First-principles data

Within DFT (LDA), a neutral Sc interstitial in ScInSi<sub>2</sub>O<sub>7</sub> (C2) (33-atom cell, from the pure elements) (remark: doubtful: it includes the strain energy of another functional's geometry) is found to have a defect formation energy of 0.55 eV. Within DFT-PBEsol, a neutral H interstitial in HfZrO4 (P21/m) (24-atom cell, from the pure elements) is found to have a defect formation energy of 2.63 eV. A neutral Ti vacancy in Ti<sub>2</sub>CN (R-3m) (28-atom cell, from the pure elements) was studied in DFT-PBEsol, where its defect formation energy equals 6.16 eV. A neutral Zn vacancy (next to 1 S and 3 Se) in ordered ZnS<sub>0.5</sub>Se<sub>0.5</sub> (R3m) (28-atom cell, from the pure elements) was studied in DFT-r2SCAN, where its defect formation energy equals 3.83 eV. A neutral Te vacancy in PbSnSTe (R3m) (28-atom cell, from the pure elements) was studied in PBE+rVV10L (remark: doubtful), where its defect formation energy equals 1.58 eV. Within SevenNet-0 (machine-learned potential), a neutral Y vacancy in yttrium orthoaluminate (YAlO<sub>3</sub>) (Imma) (40-atom cell, from the pure elements) is found to have a defect formation energy of 11.56 eV. Within DFT-PBE, a neutral Au vacancy in PdAu (R-3m) (32-atom cell, Au-rich) (remark: doubtful: it includes the strain energy of another functional's geometry) is found to have a defect formation energy of 0.83 eV. A neutral C interstitial in HfZrTiN3 (P3m1) (24-atom cell, from the pure elements) was studied in DFT (LDA) (remark: doubtful: it includes the strain energy of another functional's geometry), where its defect formation energy equals 4.02 eV.